Simulation summary

| formula | space group | case | theory | remark | result |
|---|---|---|---|---|---|
| Ni2V2O7 | P21/c | - | r2SCAN+U | not an altermagnet | current spin polarization along the optimal direction 0.00 %; max. AM spin splitting 0.00 eV; average altermagnetic spin splitting 0.000 eV |
| GaFe₂Rb₃O₆ | P2₁ | - | r²SCAN | - | formation enthalpy -1.86 eV/atom |
| AuPtMg₂ | Fm-3m | - | r²SCAN | - | cell volume per atom 16.4 Å^3/atom |
| V6ZnIn | P4/mmm | double counting: fixed, bands: pbesol, kelvin: 600 | PBEsol+DMFT at 600 K with a fixed double counting, paramagnetic | - | paramagnetic DMFT band gap 0.0 eV; m*/m_DFT from DMFT 1.42; Sommerfeld coefficient γ per formula unit from DMFT 19.6 mJ/(mol K²); largest long-lived local moment along one axis in paramagnetic DMFT 0.45 μ_B; largest instantaneous local magnetic moment along one axis from DMFT 2.07 μ_B |
| ZnMn₃NbZr | P-3m1 | double counting: fixed, bands: r2scan, kelvin: 600 | r2SCAN+DMFT at 600 K with a fixed double counting, paramagnetic | - | paramagnetic DMFT band gap 0.0 eV; largest long-lived local moment along one axis in paramagnetic DMFT 0.86 μ_B; largest instantaneous local magnetic moment along one axis from DMFT 2.28 μ_B |
| NbCo₂N₂ | C2/m | - | r2SCAN+rVV10 | - | cell volume per atom 10.3 Å^3/atom |
| Zn₂Cu₁₈O₁₅ | I-4 | - | r2SCAN+rVV10 | - | calculated density 6.07 g cm⁻³; energy above the convex hull of competing phases 57 meV per atom; atomisation energy per atom 4.17 eV/atom; density of states at the Fermi energy 0.00 per eV per atom |
| PdNiBa₂O₅ | P-1 | - | r2SCAN+U | - | cell volume per atom 15.4 Å^3/atom |
| CoMn₃ZrSc | Cm | - | r²SCAN | - | formation enthalpy -0.17 eV/atom |
| BeLi₂GeO₄ | C222₁ | - | HSE | - | theoretical electronic band gap 6.38 eV |
| W₆Ge | C2/m | - | r²SCAN | - | formation enthalpy 0.14 eV/atom |
| Zn₃Ag₂O₄ | P-3m1 | - | r²SCAN | - | cell volume per atom 11.2 Å^3/atom |
| CoAgCaF₆ | C2/c | - | r2SCAN+U | - | cell volume per atom 14.1 Å^3/atom |
| AlTlTe₂ | I-42d | - | r²SCAN | - | cell volume per atom 35.0 Å^3/atom |
| Cr₆Ti₅MgGe₆ | Amm2 | double counting: fixed, bands: pbesol, kelvin: 600 | PBEsol+DMFT at 600 K with a fixed double counting, paramagnetic | - | paramagnetic DMFT band gap 0.0 eV; long-time local moment from DMFT 2.20 μ_B; equal-time local moment from DMFT 2.9 μ_B |
| ZnSeF₆ | P-1 | - | r2SCAN+rVV10 | - | cell volume per atom 13.9 Å^3/atom |
| Ni₉Hf₂Ge | P4/mmm | double counting: fixed, bands: pbesol, kelvin: 600 | PBEsol+DMFT at 600 K with a fixed double counting, paramagnetic | - | paramagnetic DMFT band gap 0.0 eV; m*/m_DFT from DMFT 1.27; Sommerfeld coefficient γ per formula unit from DMFT 5.1 mJ/(mol K²); largest long-lived local moment along one axis in paramagnetic DMFT 0.04 μ_B; largest instantaneous local magnetic moment along one axis from DMFT 1.01 μ_B |
| Pt4Si | C2/m | - | r²SCAN | - | calculated density 17.23 g cm⁻³; energy above the convex hull of competing phases 14 meV per atom; atomisation energy per atom 5.95 eV/atom; density of states at the Fermi energy 0.51 per eV per atom |
| TiLi₆Si | Cmcm | - | r²SCAN | - | calculated density 1.38 g cm⁻³; energy above the convex hull of competing phases 98 meV per atom; atomisation energy per atom 2.48 eV/atom; density of states at the Fermi energy 0.38 per eV per atom |
| Sn₄As₂Se | P4/nmm | - | r2SCAN+rVV10 | - | formation enthalpy -0.14 eV/atom |
| MnInSi | P4/nmm | - | r²SCAN | - | calculated density 6.39 g cm⁻³; energy above the convex hull of competing phases 166 meV per atom; atomisation energy per atom 3.49 eV/atom; density of states at the Fermi energy 0.44 per eV per atom |
| PdRh₁₅Mo₂ | P-6m2 | - | r²SCAN | - | cell volume per atom 13.9 Å^3/atom |
| GaNb3N6 | Ia-3 | - | r²SCAN | - | net magnetic moment μ 0.00 μ_B/atom |
| Cr₃TiEuAs₅ | P4/nmm | - | r²SCAN | the magnetic order is undecided | maximum atomic magnetic moment μ_max 6.81 μ_B; magnetisation μ0M 0.00 T; abs(P(EF)) 0.00 % |